Simulation summary

compound & symmetry & system & theory & result \\
\hline
Ba2Ta2O7 & Cmcm & - & TASK & calculated TASK band gap indirectness (E$_{dir}$ − E$_g$) 0.00 eV \\
Li$_4$V$_2$F$_9$ & P-3c1, trigonal & - & r²SCAN & mass density 3.32 g/cm^3; energy relative to the most stable decomposition products 33 meV atom⁻¹; cohesive energy 4.73 eV per atom \\
V$_3$Mn$_3$Si$_2$ & R32, rhombohedral & - & r²SCAN & mass density 6.46 g/cm^3; energy relative to the most stable decomposition products 33 meV atom⁻¹; cohesive energy 4.54 eV per atom; electronic DOS g(E$_F$) 0.65 per eV per atom \\
SbSiTe₃ & R3̄ & temperature: 600, bands: hse06, carriers: electrons, doping: 19 & perturbation theory (r2SCAN) & clamped-ion permittivity ε$_∞$ used for AMSET transport calculations 15.6 \\
KIrSe$_2$ & P-3m1, trigonal & - & r²SCAN & volume per atom 23.2 A^3/atom \\
Sr$_2$Cu$_2$ZrS$_5$ & C2/m, monoclinic & - & r2SCAN+rVV10 & formation energy from the elements -1.67 eV per atom \\
InSbSe & Pm & - & r2SCAN+rVV10 with independent particles and HSE06's gap, at long wavelengths & zero-frequency birefringence at the independent-particle level 0.199; static refractive index in the independent-particle approximation 2.92 \\
Ga$_2$SiSe & I-42d, tetragonal & temperature: 300, mass of: Ga, mass: 27.0 & Boltzmann equation in r2SCAN, with Ga's mass set to 27 & wave-like tunneling fraction of the lattice thermal conductivity at 300 K from the Boltzmann transport equation in r2SCAN with the mass of one element altered 0.94 %; four-phonon scattering fraction for heat-carrying modes at 300 K from the Boltzmann transport equation with r2SCAN and an altered atomic mass for one element 7.3 %; mean free path Λ$_{50}$ at which the normalized cumulative κ$_{lat}$ reaches 0.5 (r²SCAN BTE, one element's mass modified, T = 300 K) 101.2 nm; BTE-calculated LTC along the a axis at 300 K using r2SCAN with one element assigned a different mass 14.66 W m-1 K-1; κ$_l$,b (300 K, BTE, r2SCAN, mass substitution on one element) 14.66 W m-1 K-1; κ$_L$ along c at 300 K (r2SCAN BTE, mass of one atomic species changed) 13.42 W m-1 K-1 \\
YPd2Ge & Pnma & - & r²SCAN & volume per atom 18.2 A^3/atom \\
Hf9W4Fe & P63/mmc & - & r²SCAN & mass density 14.46 g/cm^3; energy relative to the most stable decomposition products 45 meV atom⁻¹; cohesive energy 6.75 eV per atom; electronic DOS g(E$_F$) 0.93 per eV per atom \\
YHf$_2$N$_3$ & I4/mmm, tetragonal & - & the Boltzmann equation for a metal (on r2SCAN's electron-phonon coupling, with PBEsol's spin-orbit correction) & electronic mean free path ℓ at T = 300 K from r²SCAN, with any spin–orbit coupling correction included 5.9 nm; r2SCAN electron-phonon resistivity at 300 K, SOC-corrected where applicable 19.45 μΩ·cm; Drude relaxation time at 300 K (r2SCAN, with any spin-orbit correction) 5.7 fs; ratio of the largest to the smallest principal resistivity 1.17; phonon-limited electrical resistivity at 300 K in the lowest-resistivity direction 17.55 μΩ·cm \\
BaCdSe$_2$ & Pnma, orthorhombic & - & r2SCAN+rVV10 with the gap of HSE06, with independent particles & extinction coefficient κ of the film at a wavelength of 633 nm 0.00; thin-film refractive index (n) at λ = 633 nm 2.68 \\